compound  space group  case  theory  remark  computed widest band gap in the vicinity of the Fermi level [eV]  computed electronic gap between occupied and empty levels [eV]
Cs5HBr4  #69  Cl-on-Br substitution (site 2 of 2), site fraction 1/12  vdW-DF3-opt2  doubtful: the cells may differ in a second way, such as a distortion that only some of them made, so their differences needn't come from the stated change  2.400  2.400